Simulation summary

| Crystal | Symmetry | Theory | Result |
|---|---|---|---|
| La2HfWO8 | C2 | HSE | calculated least direct gap 4.49 eV; density 7.66 g/cm³; energy above competing phases 40 meV/atom |
| OS2SiSr | P212121 | HSE | calculated least direct gap 5.04 eV |